Computed values

crystal; space group; method; remark; result
Ba2Bi2O2Te3; C2/m; r2SCAN+rVV10; -; ΔH_f -1.58 eV/atom
BaGa2Te4; I422, #97; r2SCAN+rVV10; -; net spin moment 0.00 μB per atom
(211)-oriented Sr2Cu2O5 surface; Pna2_1, #33; r2SCAN+U+rVV10; may be polar; surface formation energy 1.05 J m⁻²
Y2MgSe4; Fd-3m; diffusion Monte Carlo on cohesion (with LDA's fixed nodes, against r2SCAN); -; diffusion Monte Carlo correction to the cohesive energy 0.09 eV/atom
monoclinic ferric arsenate; -; HSE06; -; calculated direct band gap 4.17 eV
YFe; R-3m, #166; r2SCAN; -; "mass density 5.09 g/cm^3; decomposition energy (negative if stable) 153 meV atom⁻¹; cohesive energy 4.25 eV/atom; electronic DOS g(E_F) 0.96 per eV per atom"
YRhGa; Pnma, #62; PBEsol; -; "shear modulus μ 32 GPa; Young's modulus 89 GPa"
LaGdO2; R-3m, #166; r2SCAN+rVV10; -; "maximum atomic magnetic moment μ_max 6.86 μ_B; spontaneous magnetization 0.00 T; Fermi-level spin polarization magnitude 0.00 %; energy of the lowest non-ferromagnetic order relative to the ferromagnetic state -8 meV per magnetic atom"
beryllium hydroxide; P2_12_12_1, #19; HSE06; -; calculated energy band gap 7.48 eV
Al2SiO5; Pnnm, #58; r2SCAN; -; net spin moment 0.00 μB per atom
SrIr2GaSi; I4mm, #107; r2SCAN; -; calculated energy band gap 0.00 eV
Bi8Se3; R-3m, #166; r2SCAN+rVV10; -; bulk elastic modulus 37 GPa